* SnGe2SiO8 (P2), neutral O vacancy (next to 1 Ge, 1 Si and 1 Sn), 24-atom cell, from the pure elements: r2SCAN formation energy 4.45 eV
* calcium indium nitride (Ca4In2N) (I4_1/amd, no. 141), C replacing N, on 1 of 4 sublattice sites: r2SCAN substitution energy 3.54 eV
* PdNi2 intermetallic (P-3m1, no. 164), (10-10) face, thickness t = 4.6 Å: PBE spin polarisation near the Fermi level -80.01 %
* indium gallium aluminum phosphide (In3Ga2AlP6) (P3m1, no. 156), neutral vacancy on the Ga sublattice (site 1 of 2), 36-atom cell, chemical potentials of the pure elements: PET-OMat-S+D3(BJ) (machine-learned potential) formation energy 4.46 eV
* tantalum niobium phosphide (TaNbP2) (Pmm2, no. 25), (0 1 0) face, thickness t = 8.3 Å: r2SCAN density of states within about 0.2 eV of the Fermi level 0.541 states/eV per atom
* lutetium indium nitride (Lu2In3N5) (Immm, no. 71), (0 0 1) face, thickness t = 8.3 Å: PET-OMat-S+D3(BJ) (machine-learned potential) surface energy 2.27 J/m²
* CSi5 (Amm2, no. 38): PBE density of states within about 0.4 eV of the Fermi level 0.102 states/eV per atom, highest zone-centre vibration of the computed cell 719.6 cm⁻¹
* hafnium zirconium oxide (HfZr3O8) (Immm, no. 71), (0 0 1) face, thickness t = 6.9 Å: AM05 ionization potential 7.21 eV
* L12 AgPt3: revPBE formation energy 0.03 eV per atom
* HfPtSSe3 (Cm, no. 8), 2D sheet, layer count 1: PBE+D3(BJ) (remark: doubtful) electron affinity 4.79 eV
* Cd2HfZrO6 (R3): PBE mean electronic relative permittivity 4.884, long-wavelength refractive index (mean over directions) 2.210, birefringence (extraordinary less ordinary index) -0.080
* Pb4SnSe5 (C2/m), Au substituting for Pb (site 1 of 2), 1 in 12: RPBE (remark: doubtful: it includes the strain energy of another functional's geometry) substitution energy 1.83 eV
* In3TeSeS (Cm, no. 8), 2D sheet, 2L: r2SCAN+D3(BJ)-ATM (remark: doubtful) ionization potential 5.62 eV
* beta-FeP4 (C2/c), (001) surface, 19.2 Å film: PBEsol (remark: doubtful) surface energy 1.00 J/m²
* lanthanum yttrium nitride (La3YN4) (Pm-3m, no. 221): PBE volume 17.8 Å³ per atom
* rubidium gadolinium selenide (RbGdSe2) (R-3m, no. 166), (11-20) face, thickness t = 6.3 Å: PBEsol surface energy 0.64 J/m²
* cuprite Cu2O, (1 1 1) face, thickness t = 5.0 Å: LDA calculated smallest direct gap 0.764 eV [experiment: bulk Cu2O (cuprite, Pn-3m): band gap = 2.2 eV]
* hafnium zirconium nitride (HfZr2N3) (P-3m1, no. 164), (10-10) face, thickness t = 11.1 Å: PBEsol mean distance to the nearest neighbour 2.165 Å, distance between the film's outermost nuclei 9.792 Å, shortest distance between two atoms 2.028 Å
* InAlAsSb (R3m, no. 160), (11-20) face, thickness t = 6.5 Å: PBEsol (remark: doubtful: it includes the strain energy of another functional's geometry) surface energy 0.52 J/m²
* gallium aluminum oxide (GaAlO3) (R3c, no. 161), In replacing Ga, on 1 of 8 sublattice sites: PBE lattice constant a 4.972 Å, lattice constant c 13.38 Å, mean distance from the doped site to its 6 nearest neighbours 2.163 Å, change in volume per atom 1.771 %
* NiSi2 (Fm-3m), neutral Ni vacancy, 24-atom cell, Si-rich: PET-OMat-S (machine-learned potential) formation energy 1.31 eV
* Mg2Si (Fm-3m), Al substituting for Mg, 1 in 32: LDA (remark: doubtful: it includes the strain energy of another functional's geometry) substitution energy 0.61 eV
* BaSrBi3Sb3 (P-4m2): MACE-MPA-0 (machine-learned potential) (remark: doubtful: the cell and its end members may not have kept one structure) energy of mixing from BaSrBi6 and BaSrSb6 in the P4/mmm structure 2.457 meV/atom
* TiMoIr3Co3 intermetallic (Pm, no. 6): PBE formation energy -0.35 eV per atom